Computed values

According to DFT (r2SCAN), Ca4Mg2Co3Rh (C2) has a D(E) averaged from about 0.4 eV below to about 0.4 eV above EF of 0.775 states/eV per atom, a spin polarization P close to the Fermi level of -44.72 %, a maximum atom-resolved spin moment of 1.602 Bohr magnetons and a mixing energy relative to Ca2MgRh2 and Ca2MgCo2 in the Immm structure of -2.042 meV atom⁻¹. According to optB88-vdW, the (100) surface of BaI4 (P-1) (5.7 Å film) has an E_vac − E_CBM of 4.5 eV. At the DFT (r2SCAN) level, Hf_Ca (site 2 of 2) in two-layer pseudowollastonite (monocalcium silicate) (1 in 6) shows a net magnetic moment of the simulation cell (spin only) of 2 Bohr magnetons. According to DFT-PBEsol, the (100) surface of Ti2TaNi2Al5 (P4/mbm) (4.3 Å film) has a workfunction of 4.0 eV. According to PBEsol+DMFT, TiZrCoSi2 (F222) has a largest persistent d-electron local moment in the paramagnet of 0.423 Bohr magnetons, a largest instantaneous d-electron local moment of 1.649 Bohr magnetons and a ratio of the quasiparticle effective mass to the band mass of 1.376. At the r²SCAN+D3(BJ) level, a two-dimensional crystal of BiSbSeTe2 (R-3m) (2 layers) shows a cleavage energy Ecl of 0.3 J/m2. At the HISS level, the (010) surface of Sr2FeNbO6 (P21/c) (5.6 Å film) (remark: not the ground state) shows an IP of 5.6 eV. At the SOGGA level, the (001) surface of Au8ZnAl2 (P-1) (13.2 Å film) shows a workfunction of 4.9 eV. At the DFT-PBEsol level, Sb substituting for Fe in Co2FeAl (Fm-3m) (1 in 8) shows a substitutional energy of 1.0 eV. According to DFT (LDA), MgAgBi (P4/nmm) has a D(E) averaged from about 0.4 eV below to about 0.4 eV above EF of 0.259 states/eV per atom. According to HSE12s, the (100) surface of Al5NP3As (Imm2) (7.5 Å film) (remark: doubtful: it includes the strain energy of another functional's geometry) has a specific surface energy of 0.9 J/m2. At the PBEsol+D3(BJ) level, the (100) surface of Ga2AlN2P (Imm2) (6.8 Å film) (remark: doubtful: it includes the strain energy of another functional's geometry) shows a specific surface energy of 1.6 J/m2.